First-principles data

tetragonal CaSrTi$_2$O$_6$ (P4/mmm, No. 123) was studied in mBJ (remark: doubtful), where its directional harmonic mean hole mass ⟨1/m$_h$*⟩⁻¹ equals 1.356 m_e.
monoclinic YSc$_3$InN$_5$ (Cm, No. 8) (uniaxial [010] strain of +1.2%) was studied in PBE, where its directional harmonic mean hole mass ⟨1/m$_h$*⟩⁻¹ equals 0.583 m_e.
CdZnCl2Br2 (Cm) (+2% biaxial strain in the (100) plane) was studied in PBE+D3(BJ) (remark: doubtful), where its directional harmonic mean hole mass ⟨1/m$_h$*⟩⁻¹ equals 1.423 m_e.
Within PBE, monoclinic Na$_2$H$_2$AsI (Pm, No. 6) (remark: doubtful) is found to have a directional harmonic mean hole mass ⟨1/m$_h$*⟩⁻¹ of 1.099 m_e.
MgZrO3 (I4/mcm) was studied in PBEsol (remark: doubtful), where its directional harmonic mean hole mass ⟨1/m$_h$*⟩⁻¹ equals 0.819 m_e.
Within PBEsol, rhombohedral Cs$_2$SnBr$_3$I$_3$ (R3m, No. 160) ((11$\bar{2}$0) in-plane biaxial strain of -2%) is found to have a directional harmonic mean hole mass ⟨1/m$_h$*⟩⁻¹ of 0.584 m_e, a strain energy of 2.357 meV/atom and an average in-plane stress (tensile positive) of -0.469 GPa.
monoclinic SnZnSi$_2$O$_6$ (C2/c, No. 15) ((100) in-plane biaxial strain of +0.75%) was studied in PBEsol (remark: doubtful), where its directional harmonic mean hole mass ⟨1/m$_h$*⟩⁻¹ equals 4.150 m_e.
pyrochlore Pb$_2$Nb$_2$O$_7$ (ε$_{biax}$ = -2.4% in the (001) plane, all other strains zero) was studied in PBE (remark: doubtful), where its directional harmonic mean hole mass ⟨1/m$_h$*⟩⁻¹ equals 1.582 m_e and its strain energy equals 19.25 meV/atom.
tetragonal KNaMg$_2$As$_2$ (P4mm, No. 99) ((100) in-plane biaxial strain of +1.5%) was studied in PBE, where its directional harmonic mean hole mass ⟨1/m$_h$*⟩⁻¹ equals 0.275 m_e, its strain energy equals 2.159 meV/atom and its average in-plane stress (tensile positive) equals 0.897 GPa.
trigonal HfSiC$_2$ (P3m1, No. 156) (uniaxial [0001] strain of +2%) was studied in r2SCAN, where its directional harmonic mean hole mass ⟨1/m$_h$*⟩⁻¹ equals 0.689 m_e, its strain energy equals 2.974 meV/atom and its tension-positive uniaxial stress equals 3.861 GPa.
Within PBEsol, orthorhombic Na$_2$Si$_2$Se$_5$ (Cmcm, No. 63) ((100) in-plane biaxial strain of -0.75%) is found to have a directional harmonic mean hole mass ⟨1/m$_h$*⟩⁻¹ of 0.838 m_e, a strain energy of 0.405 meV/atom and an average in-plane stress (tensile positive) of -0.212 GPa.
Within r2SCAN+D3(BJ), monoclinic FeO$_4$ (C2/c, No. 15) (constrained to the RuO$_4$ lattice) (remark: doubtful) is found to have a directional harmonic mean hole mass ⟨1/m$_h$*⟩⁻¹ of 3.328 m_e.
Within PBEsol, Li2CdTa2O7 (I4/mmm) (remark: doubtful) is found to have a directional harmonic mean hole mass ⟨1/m$_h$*⟩⁻¹ of 1.928 m_e.
Within AM05, monoclinic Sn$_2$Sc$_2$Se$_5$ (Cm, No. 8) is found to have a directional harmonic mean hole mass ⟨1/m$_h$*⟩⁻¹ of 0.515 m_e.
Within PBE+D4, monoclinic Ga$_2$Al$_2$PAs$_3$ (Cm, No. 8) (+2% uniaxial deformation along [100], cell otherwise fixed) is found to have a directional harmonic mean hole mass ⟨1/m$_h$*⟩⁻¹ of 0.183 m_e.
Within PBEsol, orthorhombic Hg$_2$Zn$_3$S$_4$Se (Imm2, No. 44) (under +1.5% shear between [100] and [010]) is found to have a directional harmonic mean hole mass ⟨1/m$_h$*⟩⁻¹ of 0.171 m_e, a strain energy of 0.227 meV/atom and a shear stress component of 0.218 GPa.
Within PBE, YScAl2O6 (P-3m1) (+0.5% biaxial strain in the (10-10) plane) is found to have a directional harmonic mean hole mass ⟨1/m$_h$*⟩⁻¹ of 1.208 m_e, a strain energy of 0.433 meV/atom and an average in-plane stress (tensile positive) of 1.438 GPa.
zinc-blende GaP (F$\bar{4}$3m, No. 216) was studied in WC, where its directional harmonic mean hole mass ⟨1/m$_h$*⟩⁻¹ equals 0.188 m_e. In the lab, it shows a hole mass of 0.5 m_e (zincblende, 300 K).
orthorhombic Sr$_2$BiNbO$_6$ (Pmm2, No. 25) was studied in PBE (remark: doubtful), where its directional harmonic mean hole mass ⟨1/m$_h$*⟩⁻¹ equals 1.079 m_e.
Ga3Al2As5 (R3m) was studied in r2SCAN+D4, where its directional harmonic mean hole mass ⟨1/m$_h$*⟩⁻¹ equals 0.186 m_e.
Within LDA, monoclinic YIn$_2$AlN$_4$ (P2/m, No. 10) (remark: doubtful) is found to have a directional harmonic mean hole mass ⟨1/m$_h$*⟩⁻¹ of 0.465 m_e.
monoclinic Cd$_2$Sc$_2$InGaO$_8$ (C2/m, No. 12) was studied in rev-vdW-DF2 (remark: doubtful), where its directional harmonic mean hole mass ⟨1/m$_h$*⟩⁻¹ equals 1.608 m_e.
Within PBEsol, monoclinic RbCSeF$_3$ (P2$_1$/c, No. 14) (remark: doubtful) is found to have a directional harmonic mean hole mass ⟨1/m$_h$*⟩⁻¹ of 4.760 m_e.
Within PBEsol, monoclinic MgCdZn$_6$O$_8$ (Cm, No. 8) ((001) in-plane biaxial strain of +0.5%) is found to have a directional harmonic mean hole mass ⟨1/m$_h$*⟩⁻¹ of 0.457 m_e, a strain energy of 0.298 meV/atom and an average in-plane stress (tensile positive) of 0.818 GPa.